## Cs2SiSe3 (No. 12)
r2SCAN+rVV10 results
aa component of the lattice thermal conductivity tensor at 300 K (BTE with r2SCAN force constants): 0.33 W/m-K
component of the lattice thermal conductivity tensor along b at 300 K (DFT-r2SCAN, BTE): 0.66 W/m-K
lattice contribution to the c-axis thermal conductivity at 300 K from Boltzmann transport theory at the r2SCAN level: 0.33 W/m-K
r2SCAN BTE mean free path Λ50 at 50% thermal conductivity accumulation at 300 K: 5.5 nm
isotope-pure κph at T = 300 K, averaged over directions (BTE, r2SCAN): 0.47 W/m-K
four-phonon contribution to the total scattering rate of heat-carrying phonons at 300 K (BTE, r2SCAN): 27.2 %

## Co9Ge4B2 (I-42m)
r²SCAN results
net spin moment: 0.46 μ_B/atom

## stannite-type Cu2ZnGeS4
Boltzmann equation in r2SCAN results
relative coherence contribution to the lattice thermal conductivity at 300 K (BTE, r2SCAN): 1.78 %
max/min LTC anisotropy at 300 K (DFT-r2SCAN + BTE): 1.15
lowest directional κL at 300 K (r2SCAN): 8.40 W/m-K
r2SCAN BTE mode-averaged phonon linewidth normalized by frequency at 300 K: 2.40 %
BTE-calculated mean phonon thermal conductivity κph at 300 K using the r²SCAN functional: 9.20 W/m-K

## CaBe2As2 (No. 164)
r²SCAN results
theoretical E_gap: 0.97 eV

## LaYBi (P4/nmm)
r²SCAN results
largest atomic magnetic moment: 0.19 μB
saturation magnetization: 0.02 T
magnitude of the spin polarization at the Fermi level: 42 %

## CdAlSbSe (No. 31), temperature: 300
r2SCAN+rVV10 results
lattice contribution to the c-axis thermal conductivity at 300 K from Boltzmann transport theory at the r2SCAN level: 6.06 W/m-K

## Ba3Y4O9 (R32)
r2SCAN0 results
mean atomic volume: 16.9 Å³/atom

## Mg3Te2S (Cc)
r2SCAN+rVV10 results
mean atomic volume: 29.3 Å³/atom

## Cu7Ga (No. 225)
r²SCAN results
net spin moment: 0.00 μ_B/atom

## HgAu2SiTeSe3 (No. 8)
HSE06 results
theoretical minimum vertical gap between the valence and conduction bands: 0.63 eV

## CoIn2Si2 (C2/m)
r²SCAN results
lowest Grüneisen coefficient of Brillouin-zone-centre vibrations with frequencies exceeding 50 cm⁻¹: -0.43
−∂ln ω/∂ln V of the highest-frequency phonon at Γ: 0.59
pressure coefficient of the highest zone-center phonon frequency: 2.69 cm⁻¹ per GPa
maximum zone-center phonon frequency without the nonanalytic correction: 375 cm^-1
pressure coefficient of the highest-frequency Raman mode: 2.69 cm⁻¹ per GPa
bulk modulus under hydrostatic pressure: 83 GPa

## Mn2B3 (No. 63)
r²SCAN results
remark: the magnetic order is undecided
net spin moment: 0.00 μ_B/atom

## CaCuGa4 (Cmcm)
r²SCAN results
mean atomic volume: 17.7 Å³/atom

## HfZr2Se6 (P-3m1)
r2SCAN+rVV10 results
mean atomic volume: 25.5 Å³/atom

## ZrSnO4 (P2/c)
HSE06 results
theoretical E_gap: 5.30 eV

## CdI2-type GeI2 (P-3m1)
PBEsol, with HSE06's band energies results
weighted hole mobility μ(m*_DOS/me)^(3/2): 19 cm²/(V s)
ab-plane hole mobility μh for tetragonal, trigonal or hexagonal symmetry: 10 cm²/(V s)